When a neutral Te vacancy defect (Vac(Te)) in Zn3MgTe4 (space group I-42m, No. 121) (at the Te-rich extreme) is calculated with r2SCAN+rVV10, the E_f is 3.52 eV. When a neutral Se vacancy in CuGaSnSe4 (space group I-4) (Se-rich) is calculated with r2SCAN+rVV10, the E_f is 1.95 eV. We ran DFT (r2SCAN) on a neutral O vacancy in Zn2TiO4 (space group P4322) (O-rich) and found that its E_f is 4.67 eV. When a neutral Cu vacancy defect (Vac(Cu)) in In3CuP2Te2 (space group P-4m2, No. 115) (at the Cu-rich extreme) is calculated with r2SCAN+rVV10, the E_f is 0.22 eV. We ran r2SCAN+rVV10 on a neutral Ga vacancy defect (Vac(Ga)) in defect chalcopyrite mercury selenogallate (at the Ga-rich extreme) and found that its E_f is 3.67 eV. We ran DFT (r2SCAN) on a neutral Gd vacancy in BaGd2Te4 (space group Pnma) (Gd-rich) and found that its E_f is 6.51 eV. When a neutral H vacancy defect (Vac(H)) in Ti2CH (space group R-3m, No. 166) (at the H-rich extreme) is calculated with DFT (r2SCAN), the E_f is 0.87 eV. When a neutral O vacancy in SrGa2B2O7 (space group Cmcm) (O-rich) is calculated with hybrid DFT (HSE06), the E_f is 4.46 eV. When a neutral N vacancy defect (Vac(N)) in Ca7Ge3N2 (space group I4/mmm, No. 139) (at the N-rich extreme) is calculated with DFT (r2SCAN), the E_f is 1.07 eV. When a neutral Si vacancy defect (Vac(Si)) in Li2SiS3 (space group Cmc21, No. 36) (at the Si-rich extreme) is calculated with r2SCAN+rVV10, the E_f is 4.26 eV. When a neutral O vacancy defect (Vac(O)) in SnTl2O3 (space group Pnma, No. 62) (at the O-rich extreme) is calculated with hybrid DFT (HSE06), the E_f is 3.10 eV. When a neutral Te vacancy defect (Vac(Te)) in Bi2Pb2Te5 (space group P-3m1, No. 164) (at the Te-rich extreme) is calculated with r2SCAN+rVV10, the E_f is 1.98 eV.